First-principles data

CrVO4-type FePO₄ (wavelength: 209) was studied in HSE06, where its n(209 nm, HSE06) equals 1.74 and its HSE06 birefringence at 209 nm equals 0.029.